1. V_N–Mg_B pair in isolated 1L h-BN: rev-vdW-DF2 (remark: the conduction band edge is a weakly bound state; such values missed their lab check) transition level below conduction band (+1/0) 4.77 eV, transition level below conduction band (0/-1) 0.77 eV
2. fluorine substituting for oxygen in amorphous InGaZnO4 generated with a cooling rate of 270 K/ps, at an O site originally bonded to Ga at 1.80 Å, In at 2.16 Å, In at 2.17 Å: r2SCAN meta-GGA (remark: a learned potential made the glass; not checked against measurements; one site in one model; one of its charges may have a lower form; includes a lasting rearrangement of the glass; in a larger cell the conduction band may take its electrons) transition level below conduction band (+1/-1) -0.62 eV
3. 3R-molybdenum(IV) sulfide (space group #160), nickel in an interstitial position: DD-RSH-CAM (remark: a lower state may be missing; less sure for a partly filled d or f shell; a charge may not be stable; this method missed its lab check) transition level below conduction band (+2/+1) 0.44 eV, transition level below conduction band (+1/0) 0.25 eV
4. single F-for-O substitution in an amorphous oxide with cation composition In:Ga:Zn = 10:1:1, at an O site originally bonded to In at 2.09 Å, In at 2.15 Å, In at 2.26 Å, In at 2.42 Å: r2SCAN meta-GGA (remark: a learned potential made the glass; not checked against measurements; one site in one model; one of its charges may have a lower form; in a larger cell the conduction band may take its electrons; the ion has left its site, so it's more like an interstitial near a neutral vacancy) transition level below conduction band (+1/-1) -1.13 eV
5. N-doped amorphous Ga-Zn-O (one N_O, Ga:Zn = 5:1), at an O site originally bonded to Ga at 1.84 Å, Ga at 1.86 Å, Ga at 2.01 Å: DD-PBE0 (remark: a learned potential made the glass; not checked against measurements, and a related check on crystals missed; one site in one model; may include the glass's own relaxation; includes a lasting rearrangement of the glass) transition level below conduction band (+1/-1) 2.15 eV, transition level above valence band (+1/-1) 2.74 eV
6. interstitial H in amorphous In2O3 (in cells of 150 atoms), 150-atom sample no. 5: HSE06 hybrid DFT (remark: a learned potential made the glass; not checked against measurements; the RPA puts such levels lower in energy) transition level below conduction band (+1/-1, between each charge's most stable site, counting only the hydride at -1) -1.56 eV, transition level below conduction band (+1/-1, between each charge's most stable site) -1.38 eV
7. F-doped amorphous Ga-Zn-O (one F_O, Ga:Zn = 1:2), at an O site originally bonded to Ga at 1.83 Å, Ga at 1.85 Å, Zn at 1.99 Å: HSE06 hybrid DFT (remark: a learned potential made the glass; not checked against measurements; one site in one model; one of its charges may have a lower form; includes a lasting rearrangement of the glass) transition level below conduction band (+1/-1) -0.55 eV
8. single Cl-for-O substitution in an amorphous oxide with cation composition In:Ga:Zn = 2:1:1, at an O site originally bonded to In at 2.02 Å, In at 2.06 Å, In at 2.12 Å: HSE06 hybrid DFT (remark: a learned potential made the glass; not checked against measurements; one site in one model; one of its charges may have a lower form; the ion has left its site, so it's more like an interstitial near a neutral vacancy) transition level below conduction band (+1/-1) -0.47 eV
9. O at an interstitial site in amorphous In-Ga-Zn oxide (In:Ga:Zn = 1:4:1 at. ratio), at a site where it rests at charge 0 as a peroxide ion, with O bonded to Ga at 1.92 Å, Ga at 1.95 Å, and O bonded to Ga at 2.03 Å, Zn at 2.06 Å: r2SCAN meta-GGA (remark: a learned potential made the glass; not checked against measurements, and a related check on crystals missed; a single hole may be bound too weakly; one site in one model; includes a lasting rearrangement of the glass) transition level below conduction band (0/-1) 0.72 eV, transition level below conduction band (-1/-2) 1.24 eV, transition level above valence band (-1/-2) 0.65 eV
10. a-Ga2O3 containing one V_O, mean over sites: HSE06 (relaxed in HSE06) (remark: a learned potential made the glass; not checked against measurements; the RPA puts such levels lower in energy) transition level below conduction band (+2/0) 0.53 eV, transition level below conduction band (+2/0, after any downhill hop at each charge) 0.36 eV